| Compound | Symmetry | Functional | Isotropic aggregate V$_P$ [km s⁻¹] | Polycrystalline transverse sound velocity [km s⁻¹] | Debye temperature from elastic constants [K] |
|---|---|---|---|---|---|
| GeNbTa | P3m1 | DFT-PBE | 4.394 | 1.811 | 231.3 |
| Ga$_4$MgO$_8$Zn | F$\bar{4}$3m | GFN1-xTB (tight binding) | 5.314 | 2.689 | 399.7 |